Calculated properties

Q: What does r2SCAN+rVV10 give for V(110) in contact with matlockite-structured LaOBr(001)?
A: The metal–substrate distance is 2.15 Å.

Q: What does r2SCAN+rVV10 give for Sb(0001) in contact with SiO2(110) (rutile type)?
A: The metal–substrate distance is 2.71 Å.